Within LDA, Be/Ge co-doped rocksalt AlN with 25% Be and 25% Ge on the cation sites (fully relaxed, single Al24Be12Ge12N48 SQS) (remark: the same calculation in r2SCAN+rVV10 missed its lab check) is found to have a ΔE relative to wurtzite of 501.2 meV per formula unit.

Within r2SCAN+rVV10, Li/Zr co-doped rocksalt GaN with 8.33% Li and 16.7% Zr on the cation sites (fully relaxed, single Ga36Zr8Li4N48 SQS) (remark: this method missed its lab check) is found to have a ΔE relative to wurtzite of 470.1 meV per formula unit.

layered hexagonal (held flat) Al0.67Sc0.33N with Ca on 4.17% of the cation sites and Hf on 4.17% of the cation sites (stress-free, one quasi-random Al28Sc16Hf2Ca2N48 cell) was studied in PBEsol (remark: not checked against measurements), where its ΔE relative to wurtzite equals 26.9 meV per formula unit.

Within LDA, Be/Zr co-doped rocksalt AlN with 12.5% Be and 12.5% Zr on the cation sites (fully relaxed, single Al36Be6Zr6N48 SQS) (remark: the same calculation in r2SCAN+rVV10 missed its lab check) is found to have a ΔE relative to wurtzite of 152.6 meV per formula unit.

lithium and phosphorus co-doped zinc blende GaN, 4.17 at.% Li and 4.17 at.% P on the cation sublattice (fully relaxed, single Ga44Li2P2N48 SQS) was studied in r2SCAN+rVV10 (remark: not checked against measurements), where its ΔE relative to wurtzite equals 37.8 meV per formula unit.

beryllium and silicon co-doped AlN, hexagonal BN-like polymorph with planarity enforced, 4.17% and 4.17% of cation sites respectively (fully relaxed, single Al44Be2Si2N48 SQS) was studied in LDA (remark: not checked against measurements), where its ΔE relative to wurtzite equals 202.8 meV per formula unit.

Within PBEsol, zinc blende AlN with Be on 8.33% of the cation sites and Hf on 8.33% of the cation sites (stress-free, one quasi-random Al40Be4Hf4N48 cell) (remark: not checked against measurements) is found to have a ΔE relative to wurtzite of 40.9 meV per formula unit.

Within r2SCAN+rVV10, Mg/Hf co-doped rocksalt Al0.67Sc0.33N with 4.17% Mg and 4.17% Hf on the cation sites (fully relaxed, single Al28Sc16Hf2Mg2N48 SQS) (remark: this method missed its lab check) is found to have a ΔE relative to wurtzite of 63.7 meV per formula unit.

calcium and germanium co-doped AlN, hexagonal BN-like polymorph with planarity enforced, 16.7% and 16.7% of cation sites respectively (fully relaxed, single Al32Ca8Ge8N48 SQS) was studied in LDA (remark: not checked against measurements), where its ΔE relative to wurtzite equals 245.9 meV per formula unit.

Within r2SCAN, beryllium and silicon co-doped zinc blende GaN, 25 at.% Be and 25 at.% Si on the cation sublattice (fully relaxed, single Ga24Be12Si12N48 SQS) (remark: not checked against measurements) is found to have a ΔE relative to wurtzite of -14.7 meV per formula unit.

Within r2SCAN, indium and yttrium co-doped zinc blende AlN, 4.17 at.% In and 4.17 at.% Y on the cation sublattice (fully relaxed, single Al44In2Y2N48 SQS) (remark: not checked against measurements) is found to have a ΔE relative to wurtzite of 50.8 meV per formula unit.

rock salt GaN with Zn on 12.5% of the cation sites and Ge on 12.5% of the cation sites (stress-free, one quasi-random Ga36Zn6Ge6N48 cell) was studied in LDA (remark: the same calculation in r2SCAN+rVV10 missed its lab check), where its ΔE relative to wurtzite equals 795.5 meV per formula unit.

gallium-doped zinc blende Zn0.67Mg0.33O, 4.17% of cation sites, with vacancy compensation on 2.08% of cation sites (fully relaxed, single Zn29Mg16Ga2O48 SQS) was studied in HSE06 on r2SCAN+rVV10 geometries (remark: not checked against measurements), where its ΔE relative to wurtzite equals 40.1 meV per formula unit.

Zn0.67Mg0.33O in the sodium chloride structure with Li occupying 4.17% of the cation positions and 2.08% of the O positions left vacant to balance the charge (fully relaxed, single Zn30Mg16Li2O47 SQS) was studied in LDA (remark: the same calculation in r2SCAN+rVV10 missed its lab check), where its ΔE relative to wurtzite equals 14.6 meV per formula unit.

sphalerite-type AlN with Y occupying 16.7% of the cation sublattice (fully relaxed, single Al40Y8N48 SQS) was studied in HSE06 on r2SCAN+rVV10 geometries (remark: not checked against measurements), where its ΔE relative to wurtzite equals 47.7 meV per formula unit.

zinc blende AlN with Li on 12.5% of the cation sites and Ta on 12.5% of the cation sites (stress-free, one quasi-random Al36Li6Ta6N48 cell) was studied in LDA (remark: not checked against measurements), where its ΔE relative to wurtzite equals -3.8 meV per formula unit.

Within LDA, Zn/Mo co-doped rocksalt GaN with 25% Zn and 8.33% Mo on the cation sites (fully relaxed, single Ga32Zn12Mo4N48 SQS) (remark: the same calculation in r2SCAN+rVV10 missed its lab check; an electronic state is unsure; a structure has almost no gap, so the k-mesh may be too coarse) is found to have a ΔE relative to wurtzite of 609.8 meV per formula unit.

Within LDA, zinc blende ZnO with Na on 4.17% of the cation sites and In on 4.17% of the cation sites (stress-free, one quasi-random Zn44Na2In2O48 cell) (remark: not checked against measurements) is found to have a ΔE relative to wurtzite of 25.6 meV per formula unit.

Within LDA, zinc and molybdenum co-doped AlN, hexagonal BN-like polymorph with planarity enforced, 25% and 8.33% of cation sites respectively (fully relaxed, single Al32Zn12Mo4N48 SQS) (remark: not checked against measurements; an electronic state is unsure; a structure has almost no gap, so the k-mesh may be too coarse) is found to have a ΔE relative to wurtzite of 164.8 meV per formula unit.

layered hexagonal (held flat) AlN with Mg on 8.33% of the cation sites and Sn on 8.33% of the cation sites (stress-free, one quasi-random Al40Mg4Sn4N48 cell) was studied in PBEsol (remark: not checked against measurements), where its ΔE relative to wurtzite equals 188.0 meV per formula unit.

beryllium and tin co-doped zinc blende GaN, 12.5 at.% Be and 12.5 at.% Sn on the cation sublattice (fully relaxed, single Ga36Be6Sn6N48 SQS) was studied in LDA (remark: not checked against measurements), where its ΔE relative to wurtzite equals -17.5 meV per formula unit.

Ga/Y co-doped rocksalt AlN with 16.7% Ga and 16.7% Y on the cation sites (fully relaxed, single Al32Ga8Y8N48 SQS) was studied in LDA (remark: the same calculation in r2SCAN+rVV10 missed its lab check), where its ΔE relative to wurtzite equals 301.7 meV per formula unit.

Within r2SCAN, layered hexagonal (held flat) ZnS with Ca on 25% of the cation sites (stress-free, one quasi-random Zn36Ca12S48 cell) (remark: not checked against measurements) is found to have a ΔE relative to wurtzite of 203.0 meV per formula unit.

Ca/Ge co-doped rocksalt GaN with 4.17% Ca and 4.17% Ge on the cation sites (fully relaxed, single Ga44Ca2Ge2N48 SQS) was studied in LDA (remark: the same calculation in r2SCAN+rVV10 missed its lab check), where its ΔE relative to wurtzite equals 789.2 meV per formula unit.

Ca/Sn co-doped rocksalt GaN with 25% Ca and 25% Sn on the cation sites (fully relaxed, single Ga24Ca12Sn12N48 SQS) was studied in PBEsol (remark: the same calculation in r2SCAN+rVV10 missed its lab check), where its ΔE relative to wurtzite equals 236.0 meV per formula unit.

Within LDA, Li/Ti co-doped rocksalt AlN with 8.33% Li and 16.7% Ti on the cation sites (fully relaxed, single Al36Ti8Li4N48 SQS) (remark: the same calculation in r2SCAN+rVV10 missed its lab check) is found to have a ΔE relative to wurtzite of 9.1 meV per formula unit.

the planar-constrained layered hexagonal phase of Al0.75Sc0.25N with 8.33% of the cations replaced by Be and 8.33% of the anions by O (fully relaxed, single Al32Sc12Be4N44O4 SQS) was studied in PBEsol (remark: not checked against measurements), where its ΔE relative to wurtzite equals 82.8 meV per formula unit.

Li/Ti co-doped rocksalt GaN with 4.17% Li and 8.33% Ti on the cation sites (fully relaxed, single Ga42Ti4Li2N48 SQS) was studied in PBEsol (remark: the same calculation in r2SCAN+rVV10 missed its lab check), where its ΔE relative to wurtzite equals 661.8 meV per formula unit.

strontium and titanium co-doped GaN, hexagonal BN-like polymorph with planarity enforced, 25% and 25% of cation sites respectively (fully relaxed, single Ga24Sr12Ti12N48 SQS) was studied in PBEsol (remark: not checked against measurements), where its ΔE relative to wurtzite equals 247.0 meV per formula unit.

Within PBEsol, strontium and tin co-doped zinc blende GaN, 12.5 at.% Sr and 12.5 at.% Sn on the cation sublattice (fully relaxed, single Ga36Sr6Sn6N48 SQS) (remark: not checked against measurements) is found to have a ΔE relative to wurtzite of 17.6 meV per formula unit.

Within LDA, magnesium and tin co-doped AlN, hexagonal BN-like polymorph with planarity enforced, 16.7% and 16.7% of cation sites respectively (fully relaxed, single Al32Mg8Sn8N48 SQS) (remark: not checked against measurements) is found to have a ΔE relative to wurtzite of 193.0 meV per formula unit.

magnesium and germanium co-doped AlN, hexagonal BN-like polymorph with planarity enforced, 4.17% and 4.17% of cation sites respectively (fully relaxed, single Al44Mg2Ge2N48 SQS) was studied in HSE06 on r2SCAN+rVV10 geometries (remark: not checked against measurements), where its ΔE relative to wurtzite equals 227.0 meV per formula unit.